Calculated properties

According to GGA-PBEsol, WMgO4 [I41/amd] has an orientationally averaged effective hole mass (harmonic average) of 3.159 m_0.
At the r²SCAN level, Cd2Mg2STe3 [Pmm2] shows an orientationally averaged effective hole mass (harmonic average) of 0.575 m_0.
At the r2SCAN+D3(BJ) level, BiAlSr2O6 [Fm-3m] (pressure: 3 GPa) (remark: doubtful) shows an orientationally averaged effective hole mass (harmonic average) of 0.986 m_0.
According to r2SCAN+rVV10, ordered W0.25Mo0.75Te2 [Imm2] (pressure: 1.5 GPa) has an orientationally averaged effective hole mass (harmonic average) of 1.303 m_0.
At the LDA level, AlB3N4 [Imm2] (pressure: 3 GPa) (remark: doubtful) shows an orientationally averaged effective hole mass (harmonic average) of 1.158 m_0.
At the GGA-PBEsol level, AlCuGeSe4 [I-4] shows an orientationally averaged effective hole mass (harmonic average) of 0.279 m_0.
At the MS2 level, AlGa2LuO6 [R3] shows an orientationally averaged effective hole mass (harmonic average) of 2.052 m_0.
According to r2SCAN+rVV10, Ti2LuNaO6 [Amm2] (pressure: 2.5 GPa) has an orientationally averaged effective hole mass (harmonic average) of 1.450 m_0.